{"compound": "NiCu", "space_group": "P-6m2", "system": "on the lattice of NiPt", "method": "r2SCAN meta-GGA", "calculated band gap [eV]": 0.00}